{"formula": "La2GaInO6", "sg": "R-3", "xc": "WC", "electron effective mass m* [m₀]": 0.49}
{"formula": "ordered Sn0.2Si0.8C", "sg": "R3m, No. 160", "xc": "mBJ", "electron effective mass m* [m₀]": 0.40}
{"formula": "LaYAl2O6", "sg": "I-42m", "case": "-1.5% uniaxial strain along [001]", "xc": "optB86b-vdW", "electron effective mass m* [m₀]": 0.65}
{"formula": "Cs2Tl2I3Cl3", "sg": "R3m, No. 160", "case": "-1% biaxial strain in the (0001) plane", "xc": "DFT (LDA)", "electron effective mass m* [m₀]": 0.20}
{"formula": "Na4Au2SbAs", "sg": "Amm2", "xc": "GLLB-SC", "remark": "doubtful", "electron effective mass m* [m₀]": 0.24}
{"formula": "InGaAl2O6", "sg": "R3", "case": "-3% biaxial strain in the (10-10) plane, other dimensions held", "xc": "DFT-PBE", "electron effective mass m* [m₀]": 0.31}
{"formula": "ScInAl2N4", "sg": "P4/mmm, No. 123", "xc": "DFT-PBE", "remark": "doubtful", "electron effective mass m* [m₀]": 0.29}
{"formula": "Sr2H3I", "sg": "P-3m1, No. 164", "case": "+2% uniaxial strain along [1-100]", "xc": "DFT-r2SCAN", "electron effective mass m* [m₀]": 0.55}
{"formula": "CdHgZn2Te4", "sg": "I-4, No. 82", "xc": "DFT-PBEsol", "electron effective mass m* [m₀]": 0.04}
{"formula": "H2TeO3", "sg": "P1", "case": "at 5 GPa", "xc": "PBEsol+D3", "electron effective mass m* [m₀]": 0.70}
{"formula": "TiSiO4", "sg": "F-43m", "xc": "DFT-PBEsol", "electron effective mass m* [m₀]": 3.71}
{"formula": "Cd4Zn2Se3Te3", "sg": "Cm", "case": "-2.4% uniaxial strain along [010]", "xc": "DFT-PBE", "electron effective mass m* [m₀]": 0.06}
{"formula": "KCuH2Te2", "sg": "Pm, No. 6", "case": "on the lattice of KNaH2Te2", "xc": "LDA+U", "electron effective mass m* [m₀]": 0.29}
{"formula": "monoclinic AlNbO4", "sg": "C2/m", "case": "+1% uniaxial strain along [100]", "xc": "RPBE", "remark": "doubtful", "electron effective mass m* [m₀]": 1.47}
{"formula": "Mg7ZnO8", "sg": "Cmmm", "case": "-2.25% uniaxial strain along [100]", "xc": "DFT-PBE", "electron effective mass m* [m₀]": 0.35}
{"formula": "ordered Ge0.25Si0.75O2", "sg": "P2/m, No. 10", "case": "+3% biaxial strain in the (001) plane, other dimensions held", "xc": "DFT-PBEsol", "electron effective mass m* [m₀]": 0.38}